First-principles data

crystal  space group  system  functional  remark  result
Fr3Bi2Cl9  P-3m1  single Bi ↔ Fr site swap, charge: 0  r²SCAN+rVV10  -  energy to exchange two nearby atoms 3.16 eV
Ba2Sn3O8  C2/m  La_Ba  HSE  further charges may be stable  transition level above valence band (+1/0) 3.81 eV; transition level below conduction band (+1/0) 0.05 eV
wurtzite zinc oxide  P63mc  interstitial Pd (Pd_i) diffusion, q = 0  r²SCAN  -  migration barrier (in all three dimensions) 0.87 eV
α-quartz germanium dioxide  P3121  interstitial S (S_i) diffusion, q = +2  HSE  -  migration barrier (in all three dimensions) 1.23 eV
HfTi3O8  P-1  Hf_Ti, site 2i at 0.22 0.28 0.72  r²SCAN with HSE06 band edges  Its formation energy is below zero at every Fermi level, so either the crystal takes up this defect in bulk, or a competing phase that would limit it isn't listed  unpaired electrons (charge +2) 0.00; unpaired electrons (charge +1) 1; unpaired electrons (charge 0) 0.00
(31-1) cobalt trifluoride surface  C2/c  top layer 2 F, then F, from the bulk band edges  r²SCAN+U  -  ionization potential 10.52 eV
(001) Tm3Ir surface  Pnma  top layer 2 Tm, then Tm  r²SCAN  -  outer atoms move out from slab middle (Tm) -0.05 Å
(001) Ir4Ge5 surface  P-4c2  top layer a half layer of IrGe2, then Ir  r²SCAN  -  outer atoms move out from slab middle (Ge) -0.06 Å; outer atoms move out from slab middle (Ir) -0.22 Å